DFT results

| Formula | Case | Functional | Remark | Result |
|---|---|---|---|---|
| clean W(100) surface | one impact of a neutral 15 eV He atom, normal impact, in-plane distance from the aim point 1.18 Å for outermost-layer W and 1.37 Å for W at depth 1.5 Å, sample at 0 K, depths referenced to the topmost host atom, negative outward | r2SCAN molecular dynamics | one trajectory, not a mean | depth coordinate of the projectile at time 16.3 fs 0.38 Å; depth coordinate of the projectile at time 19.5 fs 0.80 Å; depth coordinate of the projectile at time 29 fs 1.90 Å; depth coordinate of the projectile at time 53.7 fs 0.95 Å; depth coordinate of the projectile at time 118.7 fs 1.88 Å; depth coordinate of the projectile at time 177.1 fs 2.17 Å |
| clean Pt(111) surface | one impact of a neutral 6.8 eV Xe atom, 30° off-normal incidence, aimed along a line 0.68 Å from one top-layer Pt atom and 1.95 Å from another, substrate temperature 0 K, depths relative to the highest substrate atom, negative above it | r2SCAN molecular dynamics | one trajectory, not a mean | depth coordinate of the projectile at time 132.2 fs -2.01 Å; depth coordinate of the projectile at time 168.2 fs -2.45 Å; depth coordinate of the projectile at time 204.2 fs -2.94 Å; depth coordinate of the projectile at time 240.2 fs -3.44 Å; depth coordinate of the projectile at time 276.2 fs -3.92 Å; depth coordinate of the projectile at time 312.2 fs -4.40 Å |
| pristine (1̄11) facet of m-HfO₂ | one impact of a neutral 25 eV Ne atom, incident along the normal, aimed at a point 0.1 Å from the highest Hf atom, on a line that passes 1.69 Å from O at the top and 0.10 Å from Hf 0.9 Å below the top, slab at 0 K, depths below the host's highest atom, negative above it | r2SCAN molecular dynamics | one trajectory, not a mean | depth coordinate of the projectile at time 27.3 fs -1.02 Å; depth coordinate of the projectile at time 32.5 fs -1.66 Å; depth coordinate of the projectile at time 37.7 fs -2.29 Å |
| amorphous SiO₂ slab bearing 1.4 free OH groups per square nanometer | one impact of a neutral 25 eV Ar atom, incident along the normal, aimed at a point 0.1 Å from the highest Si atom, on a line that passes 1.28 Å from O at the top and 1.96 Å from H 0.1 Å above the top, slab at 0 K, depths below the host's highest atom, negative above it | r2SCAN molecular dynamics | one trajectory, not a mean; a learned potential made the glass | depth coordinate of the projectile at time 1.2 fs -3.07 Å; depth coordinate of the projectile at time 7.1 fs -2.42 Å; depth coordinate of the projectile at time 13.1 fs -1.78 Å; depth coordinate of the projectile at time 19.4 fs -1.13 Å; depth coordinate of the projectile at time 28.3 fs -0.49 Å; depth coordinate of the projectile at time 49.3 fs -0.58 Å |
| dimerized Si(100) (2×1) with a single H chemisorbed on every dimer atom | one impact of a neutral 50 eV Ar atom, incident along the normal, on a line that passes 1.92 Å from Si 1.2 Å below the top and 0.14 Å from Si 2.5 Å below the top, slab at 0 K, depths below the host's highest atom, negative above it | r2SCAN molecular dynamics | the slab is thin for this impact; one trajectory, not a mean | depth coordinate of the projectile at time 0.8 fs -2.72 Å; depth coordinate of the projectile at time 5 fs -2.07 Å; depth coordinate of the projectile at time 9.2 fs -1.42 Å; depth coordinate of the projectile at time 13.4 fs -0.77 Å; depth coordinate of the projectile at time 17.7 fs -0.12 Å; depth coordinate of the projectile at time 22.1 fs 0.53 Å |
| graphite(0001) surface | one impact of a neutral 30 eV Ar atom, incidence ⊥ surface, two top-layer C atoms 0.08 and 1.36 Å off the incident axis, slab T = 0 K, depth from the top host atom (+ below, − above) | r2SCAN molecular dynamics | one trajectory, not a mean | depth coordinate of the projectile at time 1.1 fs -3.42 Å; depth coordinate of the projectile at time 6.5 fs -2.77 Å; depth coordinate of the projectile at time 12 fs -2.12 Å; depth coordinate of the projectile at time 17.9 fs -1.48 Å; depth coordinate of the projectile at time 22.5 fs -1.11 Å; depth coordinate of the projectile at time 29.4 fs -0.79 Å |
| clean Mo(110) surface | one impact of a neutral 25 eV Ar atom, normally incident on a substrate at 0 K, aimed 0.1 Å off the center of the widest hollow among the outermost atoms, along a line 1.56 and 1.72 Å from two top-layer molybdenum atoms, depths from the outermost substrate atom, negative on the vacuum side | r2SCAN molecular dynamics | one trajectory, not a mean | depth coordinate of the projectile at time 1.2 fs -3.92 Å; depth coordinate of the projectile at time 7.1 fs -3.27 Å; depth coordinate of the projectile at time 13 fs -2.62 Å; depth coordinate of the projectile at time 19 fs -1.97 Å; depth coordinate of the projectile at time 25.3 fs -1.33 Å; depth coordinate of the projectile at time 32.8 fs -0.70 Å |
| clean Cu(111) surface | one impact of a neutral 15 eV Ar atom, incidence ⊥ surface, two top-layer Cu atoms 0.71 and 1.90 Å off the incident axis, slab T = 0 K, depth from the top host atom (+ below, − above) | r2SCAN molecular dynamics | one trajectory, not a mean | depth coordinate of the projectile at time 1.3 fs -3.94 Å; depth coordinate of the projectile at time 8.9 fs -3.29 Å; depth coordinate of the projectile at time 16.6 fs -2.64 Å; depth coordinate of the projectile at time 24.4 fs -1.99 Å; depth coordinate of the projectile at time 33.1 fs -1.36 Å; depth coordinate of the projectile at time 35.2 fs -1.25 Å |